ZrTi2Al4 (space group I4/mmm)
functional: r2SCAN+rVV10
density of states within about 0.2 eV of the Fermi level: 0.680 states/eV per atom